1. LiAgS (space group F-43m): AM05 conduction-band effective mass 0.12 m_e
2. MgSc2B6 (space group P6/mmm): PET-MAD-S 1.6 (machine-learned potential) cell volume per atom 9.9 Å^3/atom
3. InAl4SbAs4 (space group R3m): DFT (r2SCAN) conduction-band effective mass 0.11 m_e
4. SrCa3S4 (space group P4/mmm), uniaxially strained by +1.5% along [110], zero transverse strain: BEEF-vdW wavenumber of the lowest-lying optical phonon at the Brillouin zone centre (negative if imaginary) 71.75 1/cm
5. AlHfBi (space group P4/nmm): hybrid DFT (HSE06) computed band gap 0.00 eV
6. Cu2GeTe3 (space group Imm2), uniaxial strain ε = -2.25% along [001]: DFT-LDA (remark: without LO-TO splitting) highest Γ-point phonon frequency 218 1/cm
7. CaAlBiO (space group P63mc): DFT (r2SCAN) cell volume per atom 22.6 Å^3/atom
8. CoNi3Ag2 (space group P2/m), cell parameters taken from CoNi3Cu2: DFT (r2SCAN) mean nearest-neighbour distance 2.384 Å, mean Ag-site bond distance (CN = 12) 2.514 Å
9. ZrAuPb (space group P-6m2), cell parameters taken from ZrAuGa: v2-sregTM electronic density of states near the Fermi level (within about 0.4 eV) 0.537 states/eV per atom
10. Mg2Ga3AlO8 (space group R3m), (0001)-plane biaxial strain: -0.75%: DFT (r2SCAN) wavenumber of the lowest-lying optical phonon at the Brillouin zone centre (negative if imaginary) 126.8 1/cm, directionally averaged lattice thermal conductivity κ_L at 300 K 19.15 W m⁻¹ K⁻¹, κ_L (⊥ c, 300 K) 19.23 W m⁻¹ K⁻¹, phonon thermal conductivity along the c-axis at 300 K 18.98 W m⁻¹ K⁻¹, mean phonon thermal conductivity κ_ph at 300 K, excluding phonon-isotope scattering 19.32 W m⁻¹ K⁻¹
11. Sn4SSe3 (space group R-3m), uniaxially strained by -3.6% along [1-100], zero transverse strain: PET-OMAD-S (machine-learned potential) wavenumber of the lowest-lying optical phonon at the Brillouin zone centre (negative if imaginary) 46.07 1/cm
12. BaZnTe2O7 (space group Ama2), at 7.5 GPa: DFT (PBEsol) wavenumber of the lowest-lying optical phonon at the Brillouin zone centre (negative if imaginary) 64.42 1/cm, direction-averaged optical dielectric constant 4.639, long-wavelength refractive index n_∞ averaged over polarisation directions 2.154
13. SrGa4 (space group I4/mmm): rev-vdW-DF2 electronic density of states near the Fermi level (within about 0.2 eV) 0.211 states/eV per atom
14. AsOF (space group Pna21): HSE06+D3(BJ) cell volume per atom 17.1 Å^3/atom
15. chalcopyrite ZnSiP2: HSE12s computed minimum direct energy gap 1.988 eV [experiment: smallest direct gap = 2.96 eV (chalcopyrite, 298 K, at Gamma)]
16. KTlI2 (space group R3m), uniaxial strain ε = +4.5% along [11-20]: hybrid DFT (HSE06) wavenumber of the lowest-lying optical phonon at the Brillouin zone centre (negative if imaginary) 32.12 1/cm
17. In4PAsSb2 (space group Pmm2), +1% biaxial strain in the (001) plane: optPBE-vdW E_strain 1.184 meV/atom, average in-plane stress (σ_xx + σ_yy)/2 (tensile > 0) 0.578 GPa
18. Ta2WMoN4 (space group Pmm2): DFT (r2SCAN) ΔE_f -0.80 eV per atom
19. YHfInAl (space group P4mm): r2SCAN+D3(BJ)-ATM (remark: doubtful) mean Fermi velocity ⟨v_F⟩ 3.516 10⁵ m/s
20. In2O3 (space group P63/mmc): hybrid DFT (HSE06) lattice parameter along the a axis 3.506 Å, c-axis lattice parameter 12.54 Å, mass per unit volume 6.907 g/cm3, mean nearest-neighbour distance 2.123 Å, smallest first-neighbour distance of indium 2.024 Å, longest In bond length in the first coordination shell 2.247 Å [experiment: In2O3 (D5_3, Ia-3): density = 7.179 g/cm³]
21. AgInSe2 (space group P-4m2), cell parameters taken from AgGaSe2: hybrid DFT (HSE06) computed band gap 0.94 eV [experiment: unstrained AgInSe2 (I-42d): band gap = 1.2 eV]
22. TaAu (space group P4/nmm), uniaxial strain ε = +1.2% along [100]: DFT (r2SCAN) cell volume per atom 17.7 Å^3/atom
23. AgSnGaF6 (space group P312), at 5 GPa: PET-OMat-S (machine-learned potential) cell volume per atom 14.7 Å^3/atom
24. Na3Ag2AuF6 (space group C2/m): AM05 polycrystalline shear wave velocity 1.334 km s⁻¹, elastic Debye temperature θ_D 179.8 K
25. ZrTa2CN2 (space group I4mm): rMS-RPBEl electronic density of states near the Fermi level (within about 0.2 eV) 0.289 states/eV per atom
26. ZrNbAl4 (space group F-43m), +0.5% biaxial strain in the (001) plane: r2SCAN+rVV10 electronic density of states near the Fermi level (within about 0.2 eV) 0.362 states/eV per atom, E_strain 0.811 meV/atom, average in-plane stress (σ_xx + σ_yy)/2 (tensile > 0) 1.558 GPa
27. B2NP (space group I-42d), uniaxial strain ε = -1% along [100]: PET-OMAD-S (machine-learned potential) directionally averaged lattice thermal conductivity κ_L at 300 K 210.2 W m⁻¹ K⁻¹, κ_L (⊥ c, 300 K) 223.5 W m⁻¹ K⁻¹, phonon thermal conductivity along the c-axis at 300 K 183.5 W m⁻¹ K⁻¹, mean phonon thermal conductivity κ_ph at 300 K, excluding phonon-isotope scattering 225.4 W m⁻¹ K⁻¹
28. Pt2CoAl3 (space group P4/mmm): hybrid DFT (HSE06) wavenumber of the lowest-lying optical phonon at the Brillouin zone centre (negative if imaginary) 51.44 1/cm
29. SnCl3 (space group R-3): PET-OMAD-S+D3(BJ) (machine-learned potential) cell volume per atom 31.7 Å^3/atom
30. ScInS2 (space group R3m): DFT (r2SCAN) cell volume per atom 22.7 Å^3/atom
31. ZnGa2Se4 (space group P-42m): PET-OMAD-S (machine-learned potential) ΔE_f -0.61 eV per atom
32. TiV2TaSi4 (space group Pmm2): PET-OMat-S (machine-learned potential) wavenumber of the lowest-lying optical phonon at the Brillouin zone centre (negative if imaginary) 123.0 1/cm